First-principles data

compound & symmetry & case & theory & calculated bandgap [eV] \\
\hline
Cl6Na2PbSn & R3 & uniaxial strain ε = -1% along [0001] & AM05 & 3.06 \\